{"formula": "ReRu2Al3Ge2", "sg": "#118", "xc": "DFT (r2SCAN)", "remark": "the magnetic order is undecided", "net moment [μB per atom]": 0.10}
{"formula": "Na2AuSb", "sg": "Cmcm", "case": "temperature: 600, bands: hse06, carriers: electrons, doping: 19", "xc": "strained cells' levels (r2SCAN, without spin-orbit coupling)", "electrons' deformation potential [eV]": 2.0}
{"formula": "CaGa4O7", "sg": "#15", "xc": "r2SCANh", "electronic permittivity": 3.03, "lowest optical vibration at Γ [cm⁻¹]": 86, "highest vibration at Γ, with the longitudinal shift [cm⁻¹]": 849}
{"formula": "CsAsTe", "sg": "#114", "xc": "r2SCAN+rVV10", "volume [Å³ per atom]": 44.3}
{"formula": "Pt2Mo-type MoNi2(101) surface", "sg": "#71", "case": "nonmagnetic calculation", "xc": "DFT (r2SCAN)", "work function [eV]": 4.95}
{"formula": "Zr6RuOs2", "sg": "I4/mcm", "case": "(213) surface", "xc": "DFT (r2SCAN)", "work function [eV]": 3.89}
{"formula": "Li3Co4Si8(211) surface", "sg": "#221", "case": "nonmagnetic calculation", "xc": "DFT-PBEsol", "surface energy [J/m²]": 1.29}
{"formula": "Mg10N", "sg": "#12", "xc": "DFT (r2SCAN)", "plasma energy in r2SCAN [eV]": 4.70, "resistivity at 300 K of a square wire 8 nm wide in r2SCAN [μΩ cm]": 22.9, "phonon-limited resistivity at 77 K by Ziman's formula in r2SCAN [μΩ cm]": 1.40, "Drude lifetime of the electrons at 300 K in r2SCAN [fs]": 18.4, "rise of the phonon-limited resistivity with temperature at 300 K in r2SCAN [% per K]": 0.389, "ratio of the highest to the lowest resistivity by direction": 1.65}
{"formula": "Ca6HfS8", "sg": "#225", "xc": "hybrid DFT (HSE06)", "volume [Å³ per atom]": 24.1}
{"formula": "Hf4ZrAl3C7", "sg": "P3m1", "xc": "DFT (r2SCAN)", "energy of formation [eV per atom]": -0.79}
{"formula": "Ni7GeO12", "sg": "P1", "xc": "r2SCAN+U", "net moment [μB per atom]": 0.40}
{"formula": "CoNiBe2(001) surface", "sg": "#123", "case": "nonmagnetic calculation", "xc": "DFT (r2SCAN)", "surface energy [J/m²]": 2.92}
{"formula": "Sr2In3GaAs4(11-20) surface", "sg": "#156", "xc": "DFT (r2SCAN)", "work function [eV]": 3.52}
{"formula": "Mg8Cu8GaSn7", "sg": "#216", "xc": "DFT (r2SCAN)", "width of the clear window above the lowest plasmon [eV]": 0.00, "width of the hyperbolic range of photon energy [eV]": 0.00, "chroma C*": 52, "lightness L*": 59, "redness a*": 47, "yellowness b*": -23}
{"formula": "V2ReMn", "sg": "P4/mmm", "xc": "r2SCAN, with independent particles", "film's extinction coefficient k at 365 nm": 3.37, "film's refractive index n at 365 nm": 3.77}
{"formula": "Pb6Lu2O9", "sg": "#66", "xc": "DFT (r2SCAN)", "net moment [μB per atom]": 0.00}
{"formula": "SF4", "sg": "Fdd2", "xc": "r2SCAN+rVV10", "net moment [μB per atom]": 0.00}
{"formula": "V2B", "sg": "#136", "xc": "r2SCAN, with independent particles", "film's extinction coefficient k at 365 nm": 3.24, "film's refractive index n at 365 nm": 3.08}
{"formula": "ζ′-Au5Sn", "expt.": "formation enthalpy -34.8 kJ/mol, or -0.0601 eV/atom (ζ′, hcp)", "xc": "DFT (r2SCAN)", "energy of formation [eV per atom]": -0.01}
{"formula": "AgB3O5", "sg": "Pna21", "case": "temperature: 300", "xc": "DFT (r2SCAN)", "lattice thermal conductivity in its best direction at 300 K by the Boltzmann equation in r2SCAN [W/(m K)]": 2.32, "mean lattice thermal conductivity with one isotope of each element at 300 K by the Boltzmann equation in r2SCAN [W/(m K)]": 1.81, "share of the heat-carrying phonons' scattering that is by four-phonon collisions at 300 K by the Boltzmann equation in r2SCAN [%]": 13.0, "free path beyond which half of the heat is carried at 300 K by the Boltzmann equation in r2SCAN [nm]": 2.5, "lattice thermal conductivity along a at 300 K by the Boltzmann equation in r2SCAN [W/(m K)]": 2.32, "lattice thermal conductivity along b at 300 K by the Boltzmann equation in r2SCAN [W/(m K)]": 1.43}
{"formula": "Al3VO7", "sg": "#160", "case": "temperature: 300", "xc": "DFT (r2SCAN)", "lattice thermal conductivity in its best direction at 300 K by the Boltzmann equation in r2SCAN [W/(m K)]": 9.12, "mean lattice thermal conductivity with one isotope of each element at 300 K by the Boltzmann equation in r2SCAN [W/(m K)]": 8.52, "share of the heat-carrying phonons' scattering that is by four-phonon collisions at 300 K by the Boltzmann equation in r2SCAN [%]": 19.3, "free path beyond which half of the heat is carried at 300 K by the Boltzmann equation in r2SCAN [nm]": 31.6, "lattice thermal conductivity along a at 300 K by the Boltzmann equation in r2SCAN [W/(m K)]": 9.12, "lattice thermal conductivity along b at 300 K by the Boltzmann equation in r2SCAN [W/(m K)]": 9.12}
{"formula": "Cu4ZnSn", "sg": "#216", "xc": "r2SCAN, at 300 K with vibrations", "volume at 300 K with vibrations by r2SCAN [Å³ per atom]": 14.06}
{"formula": "CsSbTeSe3", "sg": "P-1", "xc": "r2SCAN+rVV10", "density [g/cm³]": 4.89, "energy above competing phases [meV/atom]": 49, "cohesive energy [eV/atom]": 2.89}
{"formula": "Ba4O3(0001) surface", "sg": "#166", "xc": "r2SCAN+rVV10", "work function [eV]": 3.52}